Simulation summary

* Ta4AlB10 (P6/mmm), Nb(Ta) (site 1 of 2), 8.33% Nb doping: GGA-PBEsol density of states within about 0.4 eV of the Fermi level 0.251 states/eV per atom
* ZrTi2N4 (Cmcm), Sb(Ti), sublattice concentration 1/12: r²SCAN density of states within about 0.4 eV of the Fermi level 0.067 states/eV per atom
* Mg2AuIn (P4/mmm), neutral Au vacancy, 32-atom cell: r²SCAN density of states within about 0.4 eV of the Fermi level 0.329 states/eV per atom
* Ta2NbV3N6 (P-6), Vac(N)×, 36-atom host supercell: TM density of states within about 0.4 eV of the Fermi level 0.344 states/eV per atom
* Pt8In2P (Cmmm), Ge substituting for In, 1 in 6: HSE density of states within about 0.4 eV of the Fermi level 0.303 states/eV per atom
* ScZrBi (I4/mmm), V(Sc)×, 30-atom host supercell: DFT-LDA density of states within about 0.4 eV of the Fermi level 0.880 states/eV per atom
* B2 VRu, Na(V), sublattice concentration 1/16: GGA-PBEsol density of states within about 0.4 eV of the Fermi level 1.312 states/eV per atom
* YbPdCu4 (F-43m), Y(Yb), sublattice concentration 1/4: r²SCAN (remark: doubtful: the average over energy may be far from the value at the Fermi level itself, and can even change the other way) density of states within about 0.4 eV of the Fermi level 1.759 states/eV per atom